F⁻-assisted Si–O hydrolysis step in the aqueous etching of SiO$_2$ (modeled by the Si(OH)$_3$-OSiH$_3$ cluster), with 3 extra explicit water molecules and 1 M etchant, via an associative route / r²SCAN-D4/SMD//B3LYP-D4 (remark: this method missed its lab check) / Gibbs free energy of the reactant complex relative to the separated reactants at 25 °C: -3.5 kJ mol⁻¹ / Gibbs free energy difference ΔG at 25 °C of transition state 1 (Si-O formation accompanied by H transfer) with respect to the sum of the isolated reactants: 63.7 kJ mol⁻¹ / Gibbs free energy change for forming the intermediate adduct from the separated reactants at 25 °C: 45.1 kJ mol⁻¹ / relative Gibbs energy of TS2 (Si-O cleavage and H transfer, 25 °C, separated reactants = 0): 59.8 kJ mol⁻¹ / Gibbs free energy of the product complex relative to the separated reactants at 25 °C: 5.0 kJ mol⁻¹
cubic yttria in Ia$\bar{3}$, As hopping between interstitial positions, path: the lowest for long-range travel, charge -1 / DFT-HSE06 (remark: a rival form or path lies close; not checked against measurements) / minimum eigenvalue of ΔP$_{ij}$ = P$_{ij}$(saddle) − ⟨P$_{ij}$(ground state)⟩, averaged over orientations, P being the elastic dipole tensor (positive for expansion): -8.9 eV / ΔP$_2$ (ΔP$_1$ ≤ ΔP$_2$ ≤ ΔP$_3$), principal values of the saddle-point elastic dipole minus the orientation-averaged ground-state dipole, positive = expansive: -1.3 eV / ΔP$_{max}$, largest principal elastic dipole of the transition state after subtracting the orientation-averaged ground-state dipole (positive for dilatation of the crystal): 7.6 eV
gas-phase reaction Si(OtBu)4 + H2S → Si(OtBu)3(SH) + tBuOH / ωB97M-V (remark: not checked against measurements; the barrier from the reactants' complex may be much higher) / H$_{TS}$ − ΣH(separated reactants) at 298 K, one step: 166.6 kJ mol⁻¹ / Gibbs free energy of activation at 298 K and 1 bar (one step, relative to separated reactants): 216 kJ mol⁻¹ / Gibbs free energy of activation at 500 K and 1 bar (one step, relative to separated reactants): 249 kJ mol⁻¹ / Gibbs free energy of activation at 700 K and 1 bar (one step, relative to separated reactants): 280 kJ mol⁻¹ / ΔS^‡ of the elementary step at 298 K and 1 bar, vs. separated reactants: -166 J/(mol K)
CH$_3$CH* → CH$_2$CH* + H* on the Si-terminated Mo$_3$Si(110) surface / optB88-vdW//rev-vdW-DF2 (remark: not checked against measurements) / reaction energy with each species adsorbed separately: 0.30 eV